Crystal & Symmetry & Case & Theory & Theoretical E$_{gap}$ [eV] & lab value \\
\hline
hexagonal zirconium ruthenium silicide (ZrRuSi) & P-62m, #189 & +1.5% uniaxial strain parallel to [11-20] & GGA-PBEsol & 0.0 & unstrained ZrRuSi (Fe2P type, P-62m): band gap 0 eV (a metal, no gap) \\